First-principles data

Crystal; Symmetry; System; Method; Remark; Result
orthorhombic V5Ge; No. 65; (100) surface, film 10.3 angstroms in thickness; BLYP; doubtful: it includes the strain energy of another functional's geometry; γ_surf 1.85 J/m^2
BaMg2FeH8; P-3m1; neutral H vacancy (1-fold site), 36-atom cell; PBEsol+SOC; -; "total magnetic moment per cell 0.999 μB; maximum spin magnetic moment on a single atom 0.546 μB; largest magnitude of the atomic orbital moment μ_L 0.023 μB"